PBEsol gives copper cluster (n = 4) on a bare theta-phase TaN(0001) substrate with an tantalum-terminated surface (lowest heaped or upright form) a r_min(Cu-Cu) within the cluster of 2.38 Å, a shortest distance to a surface Ta atom of 2.53 Å, a total Bader charge of the cluster of -1.13 e, a cluster net spin magnetic moment from Hirshfeld analysis of 0.0 μB and an adhesion energy of the cluster to the support, without cluster relaxation energy (positive = attractive) of 9.72 eV. RPBE//rev-vdW-DF2 gives CH₃C(O)O(ads) → CH₃CO(ads) + O(ads) on the Ir(111) surface (remark: not checked against measurements) a reaction energy relative to isolated adsorbed species, without coadsorbate interactions of 0.57 eV. a mean-field microkinetic model on optB88-vdW//rev-vdW-DF2 (worse than guessing on published processes) gives Rh deposition on an Rh(211) substrate by thermal ALD with sequential exposures to Rh(CH₂CHCH₂)₃ and then O₂ (doses: 10 Pa for 2 s then 100 Pa for 10 s, with 5 s purges) (remark: this model missed its lab check; every site acts as a step edge in the model; the precursor already loosens a ligand as it lands; the model has no sink for the precursor's carbon, so any that stays limits growth; saturation is unsure, as dense layers rebuild the surface; no growth of Rh, with solid RhO2 favoured; that may be false, as this functional puts deposition too far uphill) a net growth per cycle of rhodium at a deposition temperature of 200 °C of 0.010 atoms/nm². r2SCAN on r2SCAN+rVV10 geometries gives a surface Si atom (bonded to 3 Co and 3 Si, and to Cl of the adsorbate; 0.1 Å below the adsorbate-free surface's top heavy atom) beside adsorbed atomic Cl on bare CoSi2(111), ending in a Si-Co-Si trilayer (coverage 0.91 per nm²) a ground-state partial charge on Si from Bader analysis of 0.94 e and a QTAIM charge of Si in the presence of the core hole, including the hole's charge of 0.00 e. r2SCAN with a full core hole gives an O atom (neighbours In at 2.10 Å (which has 5 O), In at 2.10 Å (5 O), In at 2.19 Å (5 O), In at 2.60 Å (6 O)) in a-InGaZnO (In:Ga:Zn = 5:1:6) (defect-free, quenched sample 1, 1 eV broadening, energy scale calibrated to ZnO's measured peak) (remark: not checked against measurements; a learned potential made the glass) an absolute height of the 1st of 4 peaks in the oxygen K-edge absorption spectrum of 1.15 Mb, a peak absorption cross section at the oxygen K edge (2nd peak out of 4) of 0.82 Mb, a maximum cross-section of the 3rd of 4 peaks in the O K-edge absorption spectrum of 0.82 Mb and a maximum cross-section of the 4th of 4 peaks in the O K-edge absorption spectrum of 0.48 Mb. RPBE predicts that an ordered alloy with Sb substituting for 1 of 4 As atoms in GaAs (F-43m, No. 216) (neutral Ga4As3Sb cell of symmetry P-43m) has an average cell edge a reduced to the host unit cell of 5.930 Å. B2GP-PLYP-D3(BJ)//ωB97X-D3(BJ) gives the gas-phase dissociative electron attachment e⁻ + SnH2(NMe2) → SnH2 + NMe2⁻ (remark: not checked against measurements) a thermochemical reaction threshold ΔE(0 K) of 1.17 eV. rev-vdW-DF2 predicts that a 5-atom zinc nucleus on the surface of monolayer WSe₂ (lowest form found, unreacted with the surface) (remark: the same calculation in r2SCAN+rVV10 missed its lab check; a larger cell may hold a lower, longer shape) has an E_b = [n E_adatom/slab − E_cluster/slab − (n − 1) E_slab]/n of 0.15 eV, an adatom detachment energy (one atom, final state an isolated adatom) of 0.16 eV, an excess energy per atom relative to the bulk metal of 0.81 eV, a binding energy per atom relative to free atoms (positive = bound) of 0.30 eV and an energy to split into supported clusters of 3 and 2 atoms of 0.31 eV. r2SCAN+rVV10 gives the reaction Si-H + HF → Si-F + H2 of one molecule with one Si-H bond in non-crystalline SiC hydrogenated to 42 at.% H (cell formula Si₄₀C₄₄H₆₀) (at one 1.49 Å bond picked as typical, with the attacked Si bonded to 2 H and 2 C, and the leaving H to 1 Si, with the molecule beside it, before it reacts) (remark: the glass is a bond-switching model) a d(Si–H) between the attacked and leaving atoms of 1.49 Å, a Si···F separation of the attacked centre and the guest molecule's F of 3.31 Å, a F–H distance (F from the molecule, H the transferred atom) of 0.97 Å and a leaving-H to transferred-H distance of 2.80 Å. r2SCAN+rVV10//rev-vdW-DF2 predicts that an adlayer of CH3C on Al-terminated γ-TiAl(110) (1.37 nm² cell) (remark: not checked against measurements; the slab's lower magnetic state isn't used) has an average formation energy per adsorbate at a coverage of 0.7 nm⁻², relative to gas-phase CH₄ and H₂ of 1.62 eV, an average formation energy per adsorbate at a coverage of 2.9 nm⁻², relative to gas-phase CH₄ and H₂ of 1.62 eV, an average formation energy per adsorbate at a coverage of 4.4 nm⁻², relative to gas-phase CH₄ and H₂ of 1.80 eV, an average formation energy per adsorbate at a coverage of 5.8 nm⁻², relative to gas-phase CH₄ and H₂ of 1.97 eV and an average formation energy per adsorbate at a coverage of 7.3 nm⁻², relative to gas-phase CH₄ and H₂ of 2.09 eV. optB88-vdW//rev-vdW-DF2 predicts that H abstraction from adsorbed SiH₃OC(CH₃)(CHC(CH₃)(O)), giving SiH₂OC(CH₃)(CHC(CH₃)(O))* + H*, on Si-terminated NiSi₂(111) (remark: not checked against measurements; a lower, chelated state may have been missed) has a reaction energy relative to isolated adsorbed species, without coadsorbate interactions of -0.56 eV. HSE06 gives interstitial O next to interstitial O in monoclinic ZrO2 (P21/c) (charge +1, spin 1/2, about C1 symmetry, nucleus: Zr with 8 O at 2.05 to 2.83 Å, 2.83 Å from the atom with the most spin) (remark: the isotropic part is numerically unsure by about 3 MHz; the isotropic part lacks core polarization) an a_iso(⁹¹Zr) of -4.73 MHz.